First-principles data

Calculations on fluorite ceria (shear strain of +3% between the [001] and [110] directions) with PBEsol+D4 yield an energy relative to the unstrained structure of 2.275 meV per atom and a shear stress of 1.873 GPa.
With PBEsol+D3, we obtain for rhombohedral In2PAs (space group R3m) ((0001) biaxial strain, ε = +3%) an energy relative to the unstrained structure of 17.76 meV per atom and a mean in-plane stress σ∥ (positive = tensile) of 3.399 GPa.
With vdW-DF, we obtain for trigonal PbGe8Si3 (space group P3m1) (shear strain of +1.5% between the [1-100] and [11-20] directions) an energy relative to the unstrained structure of 0.504 meV per atom and a shear stress of 0.514 GPa.
With DFT-PBEsol, we obtain for wurtzite beryllium oxide (space group P63mc) (shear strain of +3.6% between the [11-20] and [0001] directions) an energy relative to the unstrained structure of 3.820 meV per atom and a shear stress of 4.919 GPa.
Calculations on tetragonal Mg3Zn2Te5 (space group I-4m2) (under uniaxial strain of +2.25% in the [001] direction, other dimensions fixed) with DFT-r2SCAN yield an energy relative to the unstrained structure of 2.878 meV per atom and a longitudinal stress in uniaxial tension (+) or compression (−) of 1.282 GPa.
Calculations on tetragonal Ti6Ga2C (space group P4/mmm) (uniaxially strained by +1% along [001]) with PET-MAD-S 1.6 (machine-learned potential) yield an energy relative to the unstrained structure of 0.380 meV per atom and a longitudinal stress in uniaxial tension (+) or compression (−) of 0.832 GPa.
Calculations on rhombohedral LiCuHfBr6 (space group R3) (shear strain of +1.5% between the [1-100] and [0001] directions) with optB88-vdW yield an energy relative to the unstrained structure of 0.111 meV per atom and a shear stress of 0.084 GPa.
Calculations on tetragonal Cu2ZnHfS4 (space group I-42m) ((001) biaxial strain, ε = +0.8%) with PET-MAD-S 1.6+D3(BJ) (machine-learned potential) yield an energy relative to the unstrained structure of 0.541 meV per atom and a mean in-plane stress σ∥ (positive = tensile) of 0.560 GPa.
With PET-OMAD-S (machine-learned potential), we obtain for orthorhombic TaPt (space group Cmcm) ((010) biaxial strain, ε = -3%) an energy relative to the unstrained structure of 37.13 meV per atom and a mean in-plane stress σ∥ (positive = tensile) of -12.80 GPa.
With SevenNet-l3i5 (machine-learned potential), we obtain for cubic Cs2LiTlCl6 (space group Fm-3m) ((001) biaxial strain, ε = +1.5%) an energy relative to the unstrained structure of 0.767 meV per atom and a mean in-plane stress σ∥ (positive = tensile) of 0.267 GPa.
Calculations on monoclinic MgCdZn2TeSe3 (space group Cm) (shear strain of +2.25% between the [010] and [001] directions) with DFT-PBEsol yield an energy relative to the unstrained structure of 0.862 meV per atom and a shear stress of 0.471 GPa.
With DFT-PBEsol, we obtain for NaLiAu2Pb2Te4 (space group P2) (-1% uniaxial strain along [100]) an energy relative to the unstrained structure of 0.235 meV per atom and a longitudinal stress in uniaxial tension (+) or compression (−) of -0.255 GPa.
Calculations on zinc-blende GaN (space group F-43m) (+4.5% shear strain between [110] and [001]) with GFN1-xTB (tight binding) yield an energy relative to the unstrained structure of 5.691 meV per atom and a shear stress of 3.131 GPa.
Calculations on hexagonal YSH (space group P-6m2) ((11-20) biaxial strain, ε = -0.8%) with AM05 yield an energy relative to the unstrained structure of 1.355 meV per atom and a mean in-plane stress σ∥ (positive = tensile) of -1.847 GPa.
Calculations on wurtzite silicon carbide (shear strain of +3% between the [1-100] and [0001] directions) with DFT-r2SCAN yield an energy relative to the unstrained structure of 4.804 meV per atom and a shear stress of 4.966 GPa.
Calculations on monoclinic BiSbGeO5 (space group Cm) (under uniaxial strain of +2.4% in the [001] direction, other dimensions fixed) with CHGNet 0.3.0+D3(BJ) (machine-learned potential) yield an energy relative to the unstrained structure of 2.603 meV per atom and a longitudinal stress in uniaxial tension (+) or compression (−) of 2.236 GPa.
With DFT (LDA), we obtain for monoclinic Sn2Pb2S2TeSe (space group Pm) (under uniaxial strain of +2.4% in the [100] direction, other dimensions fixed) an energy relative to the unstrained structure of 2.142 meV per atom and a longitudinal stress in uniaxial tension (+) or compression (−) of 1.073 GPa.
With OFR2, we obtain for rock-salt indium arsenide (under uniaxial strain of -4.5% in the [110] direction, other dimensions fixed) (remark: doubtful) an energy relative to the unstrained structure of 19.79 meV per atom.
Calculations on trigonal Hg2Mg4SeTe5 (space group P3m1) (uniaxially strained by +1.6% along [11-20]) with DFT-r2SCAN yield an energy relative to the unstrained structure of 0.941 meV per atom and a longitudinal stress in uniaxial tension (+) or compression (−) of 0.561 GPa.
Calculations on LaAgCdSb2 (space group P3m1) (+4.5% shear strain between [11-20] and [1-100]) with SevenNet-0 (machine-learned potential) yield an energy relative to the unstrained structure of 2.818 meV per atom and a shear stress of 0.685 GPa.
Calculations on monoclinic ZnN6 (space group C2) (uniaxially strained by +3% along [100]) with DFT-PBEsol yield an energy relative to the unstrained structure of 0.829 meV per atom and a longitudinal stress in uniaxial tension (+) or compression (−) of 0.655 GPa.
Calculations on Cd2SiS4 (space group I-42m) (+1% uniaxial strain along [100]) with DFT-r2SCAN yield an energy relative to the unstrained structure of 0.230 meV per atom and a longitudinal stress in uniaxial tension (+) or compression (−) of 0.301 GPa.
Calculations on orthorhombic Ga2AlN2P (space group Imm2) ((001) biaxial strain, ε = +2.4%) with DFT-r2SCAN yield an energy relative to the unstrained structure of 9.829 meV per atom and a mean in-plane stress σ∥ (positive = tensile) of 4.715 GPa.
Calculations on tetragonal In2BP3 (space group I-4m2) (uniaxially strained by +1.5% along [001]) with TPSS yield an energy relative to the unstrained structure of 1.474 meV per atom and a longitudinal stress in uniaxial tension (+) or compression (−) of 1.646 GPa.
Calculations on monoclinic MgGeP2O8 (space group C2/m) (uniaxially strained by -1% along [001]) with DFT-PBEsol yield an energy relative to the unstrained structure of 0.369 meV per atom and a longitudinal stress in uniaxial tension (+) or compression (−) of -1.128 GPa.
Calculations on monoclinic BaAg2SiS2Te2 (space group C2) (+2.4% biaxial strain parallel to (001), zero out-of-plane strain) with DFT-r2SCAN yield an energy relative to the unstrained structure of 6.328 meV per atom and a mean in-plane stress σ∥ (positive = tensile) of 1.467 GPa.
Calculations on rhombohedral CdHfN2 (space group R-3m) ((0001) biaxial strain, ε = +0.8%) with DFT (LDA) yield an energy relative to the unstrained structure of 2.002 meV per atom and a mean in-plane stress σ∥ (positive = tensile) of 3.619 GPa.
Calculations on rhombohedral KInC2O6 (space group R-3) ((0001) biaxial strain, ε = +0.8%) with DFT (LDA) yield an energy relative to the unstrained structure of 0.472 meV per atom and a mean in-plane stress σ∥ (positive = tensile) of 0.893 GPa.
With DFT-r2SCAN, we obtain for monoclinic Ca4PCl5 (space group C2/m) (uniaxially strained by -1% along [100]) an energy relative to the unstrained structure of 0.596 meV per atom and a longitudinal stress in uniaxial tension (+) or compression (−) of -0.703 GPa.
With PET-OMAD-S (machine-learned potential), we obtain for Cd8S6SeTe (space group R3m) (+2% uniaxial strain along [0001], other dimensions held) an energy relative to the unstrained structure of 2.906 meV per atom and a longitudinal stress in uniaxial tension (+) or compression (−) of 1.757 GPa.
With SevenNet-l3i5 (machine-learned potential), we obtain for BaLaZn2Si2 (space group P-3m1) (+2% biaxial strain in the (0001) plane) an energy relative to the unstrained structure of 5.711 meV per atom and a mean in-plane stress σ∥ (positive = tensile) of 1.795 GPa.
Calculations on monoclinic ZnCdSn2P2As2 (space group C2) (uniaxially strained by +1% along [001]) with PET-MAD-S 1.6 (machine-learned potential) yield an energy relative to the unstrained structure of 0.395 meV per atom and a longitudinal stress in uniaxial tension (+) or compression (−) of 0.510 GPa.